First-principles data

## CaAgAsO4 (I-4), (100) surface, 11.1 Å film
DFT (r2SCAN) results
electron affinity: 3.75 eV

## β-potassium borohydride, (1 0 0) facet, 4.6 Å slab
DFT (r2SCAN) results
electron affinity: 0.69 eV

## YbCeSe₃ (Cmcm), (1 0 0) facet, 6.0 Å slab
BEEF-vdW results
remark: 4f levels left out
electron affinity: 5.32 eV

## ZrSe₂I₂, point defect Hf_Zr in a sheet, 16.7% Hf doping
DFT-PBEsol results
electron affinity: 4.45 eV